First-principles data

formula, functional, result
Ga2Se3 (010) [Cc]/CeO2 (110) [Fm-3m] stack, r2SCAN+rVV10 with HSE06 band edges, band offset VBM(Ga2Se3) − VBM(CeO2) 2.46 eV; band offset CBM(Ga2Se3) − CBM(CeO2) 1.04 eV
Cmcm TiSi2(010) on I4/mmm SrO2(001), r2SCAN+rVV10, shortest distance across the interface 1.67 Å; interface dipole potential -1.40 eV